First-principles data

formula & theory & result \\
\hline
In$_{0.1875}$Ga$_{0.8125}$As$_{0.1875}$P$_{0.8125}$–GaAs heterointerface, strained to GaAs (001) & HSE06 + SOC & conduction-band offset (GaAs minus In$_{0.1875}$Ga$_{0.8125}$As$_{0.1875}$P$_{0.8125}$) -0.273 eV; valence-band offset (In$_{0.1875}$Ga$_{0.8125}$As$_{0.1875}$P$_{0.8125}$ minus GaAs) -0.289 eV; calculated E$_{g}$(In$_{0.1875}$Ga$_{0.8125}$As$_{0.1875}$P$_{0.8125}$) 1.87 eV; calculated E$_{g}$(GaAs) 1.30 eV \\
β-Al$_{0.25}$In$_{0.5}$Ga$_{1.25}$O$_{3}$–β-AlIn$_{x}$Ga$_{1-x}$O$_{3}$ (x = 0.25) heterointerface, strained to β-Ga$_{2}$O$_{3}$ (010) & a dielectric-dependent hybrid + SOC & conduction-band offset (β-AlIn$_{0.25}$Ga$_{0.75}$O$_{3}$ minus β-Al$_{0.25}$In$_{0.5}$Ga$_{1.25}$O$_{3}$) 0.963 eV; calculated E$_{g}$(β-Al$_{0.25}$In$_{0.5}$Ga$_{1.25}$O$_{3}$) 4.58 eV; calculated E$_{g}$(β-AlIn$_{0.25}$Ga$_{0.75}$O$_{3}$) 5.73 eV \\
In0.0625Al0.4375Ga0.5P/GaP on GaP(001) & HSE06 + SOC & conduction-band offset (GaP minus In$_{0.0625}$Al$_{0.4375}$Ga$_{0.5}$P) 0.269 eV; valence-band offset (In$_{0.0625}$Al$_{0.4375}$Ga$_{0.5}$P minus GaP) -0.207 eV; calculated E$_{g}$(In$_{0.0625}$Al$_{0.4375}$Ga$_{0.5}$P) 2.16 eV; calculated E$_{g}$(GaP) 2.22 eV \\
Al0.75Ga0.25As0.9375P0.0625/In0.125Al0.875As on GaAs(001) & HSE06 + SOC & conduction-band offset (In$_{0.125}$Al$_{0.875}$As minus Al$_{0.75}$Ga$_{0.25}$As$_{0.9375}$P$_{0.0625}$) -0.0895 eV; valence-band offset (Al$_{0.75}$Ga$_{0.25}$As$_{0.9375}$P$_{0.0625}$ minus In$_{0.125}$Al$_{0.875}$As) -0.0105 eV; calculated E$_{g}$(Al$_{0.75}$Ga$_{0.25}$As$_{0.9375}$P$_{0.0625}$) 1.97 eV; calculated E$_{g}$(In$_{0.125}$Al$_{0.875}$As) 1.87 eV \\